[r²SCAN+rVV10] a free-standing (010) film of 6 cation layers cut from non-polar orthorhombic (Pbcn) HfO2, indexed on a 4.9 × 5.7 × 5.2 Å cell, with 2 H2O taken up on each face per 25 Å² cell (remark: not checked against measurements; it may have no barrier to the lower form; sensitive to the arrangement of H; only metastable): avg. bond length of OH bound to 2 cations (lower-E_vac face) = 2.13 Å, average Bader charge of OH bridging 2 cations on the termination with the lower vacuum level = -0.70 e, mean bond distance of H2O attached to 1 cation on the side with the lower vacuum level = 2.26 Å, mean Bader charge on H2O coordinated to 1 cation on the lower-vacuum-level side = 0.00 e
[r²SCAN+rVV10] freestanding (100)-oriented cubic fluorite CeO2 (Fm-3m) film 6 cation layers thick, 1 HCl adsorbed on each surface per 29 Å² cell (remark: not checked against measurements): mean bond distance from surface OH to its 2 neighbouring cations = 2.30 Å, mean net Bader charge of OH bridging 2 cations at the surface = -0.62 e